At the r2SCAN+U level, MgMnGe2O6 in #15 shows a highest phonon frequency of 885 cm-1, a highest longitudinal phonon frequency at gamma of 867 cm-1, a mean phonon frequency of 395 cm-1, a Debye temperature of the mean phonon frequency of 759 K, a widest phonon gap of 115 cm-1 and a zero point energy of 73.5 meV/atom.
At the r2SCAN meta-GGA level, Dy3NiGaSe7 in P63 shows a highest phonon frequency of 278 cm-1, a highest longitudinal phonon frequency at gamma of 278 cm-1, a mean phonon frequency of 135 cm-1, a Debye temperature of the mean phonon frequency of 258 K, a widest phonon gap of 39 cm-1 and a zero point energy of 25.0 meV/atom.